Calculated properties

We ran GGA-PBEsol on a neutral S vacancy in CsVS2O8 (P-3) (36-atom cell) (remark: doubtful: the moment doesn't fit the electron count, so bands are partly filled on this k-mesh) and found that its net magnetic moment of the simulation cell (spin only) is 2.535 Bohr magnetons and its largest local spin magnetic moment μ_spin is 1.201 Bohr magnetons.